ordered VS0.8Se1.2 (P3m1, No. 156), with the lattice vectors of Sn5S4Se6 by rev-vdW-DF2 -> total magnetic moment per atom 0.39 μ_B/atom
VCrB2 (Cm, No. 8) by rSCAN -> near-Fermi-level density of states (DOS, window half-width ≈ 0.4 eV) 0.520 states/eV per atom
Bi2TeO6 (Cmce, No. 64), -1% strain applied along the [010] axis by DD-r2SCANH -> computed lowest direct bandgap 3.181 eV
La4BiS7 (P-4m2, No. 115), external pressure of 2 GPa by PBEsol -> atomic volume 22.5 Å³/atom
Y2ScAlN4 (Pmm2) by r2SCAN -> enthalpy of formation -1.74 eV/atom
Pb3SnHf2O9 (P4/mmm), at 1.5 GPa by SCAN (remark: doubtful) -> electron effective mass m* 0.29 m_0
NaTaF3 (Imma, No. 74) by HSEsol (remark: doubtful: the cells may be in different spin or electronic states, so their differences needn't come from the stated change) -> computed electronic band gap 0.00 eV
Ruddlesden–Popper K3Cd2F7 (I4/mmm, No. 139) by PET-MAD-S 1.6 (machine-learned potential) -> lowest zone-centre optic mode frequency (negative when imaginary) -32.73 1/cm
ordered InSe1.25S0.75 (Cm, No. 8), 33% unlike-species pairs, Cm ordering by r2SCAN+D3(BJ) -> relative energy vs. the Cm ordering with 44% heteroatomic pairs -0.697 meV per atom
Cu4Al (P213, No. 198), +3% biaxial strain parallel to (001), zero out-of-plane strain by EAM (force field) -> total energy per atom referenced to zero strain 21.01 meV per atom, mean in-plane stress σ∥ (positive = tensile) 8.410 GPa
Cd5ZnSSe5 (P3m1, No. 156), -1% isotropic strain within the (0001) plane by Stillinger-Weber (force field) -> atomic volume 25.9 Å³/atom
Ni3In4Sn (P4mm, No. 99) by rev-vdW-DF2 -> computed electronic band gap 0.00 eV
F (R-3m, No. 166), external pressure of 6 GPa by rVV10 (remark: doubtful: two programs disagree under rVV10) -> reciprocal of the direction-averaged inverse hole effective mass 2.378 m_0
Co6Al (R-3, No. 148) by PET-OMat-S (machine-learned potential) -> enthalpy of formation -0.01 eV/atom
Ge3SnSSe3 (Cm) by PBEsol -> mean Ge-site bond distance (CN = 6) 2.797 Å
FeMn2Ni (P2/m), on the lattice of FePd2Ni by AM05 -> total magnetic moment per atom 2.35 μ_B/atom
Ni5CuGa4 (P4/mmm) by r2SCAN -> atomic volume 11.7 Å³/atom
Ru2BC3 (Fmm2) by r2SCAN -> ΘD (elastic) 640.2 K
TaWZr2S8 (P3m1, No. 156) by GFN1-xTB (tight binding) (remark: doubtful: it relaxed to a cell whose proportions differ from the given one's by over 8%) -> near-Fermi-level density of states (DOS, window half-width ≈ 0.4 eV) 0.412 states/eV per atom
In4B3P7 (Imm2, No. 44), external pressure of 3 GPa by PBEsol (remark: doubtful: the gap is so narrow that the bands may be inverted) -> electron effective mass m* 0.57 m_0
MnRu2Zn (R-3m, No. 166) by MACE-MPA-0 (machine-learned potential) -> bulk modulus B 211 GPa
SrPtCu4 (P-6m2, No. 187) by r2SCAN -> atomic volume 16.4 Å³/atom
ordered SrZnGe0.5Sn0.5 (P-6m2, No. 187) by PET-OMat-S (machine-learned potential) -> enthalpy of formation -0.51 eV/atom
Ag2Cu4Al (R3m, No. 160) by PBEsol -> near-Fermi-level density of states (DOS, window half-width ≈ 0.2 eV) 0.288 states/eV per atom